Computed values

We ran r²SCAN on AgCd2AlS4 (space group I-42m) and found that its mean atomic volume is 23.2 A^3/atom.
We ran r²SCAN on KNbWO6 (space group Ima2) and found that its ρ_calc is 4.82 g/cm³, its E_hull (compound itself excluded from the hull) is -7 meV atom⁻¹ and its E_coh is 6.17 eV per atom.
We ran r2SCAN+rVV10 on the (110) surface of SiTe (space group Pnma) and found that its γ_surf is 0.20 J/m².
We ran LDA against the same mixture relaxed again on Hf4PdC3 (space group R-3m) (compare: mixture) and found that its ΔE_LDA vs. competing-phase mixture is 58 meV atom⁻¹.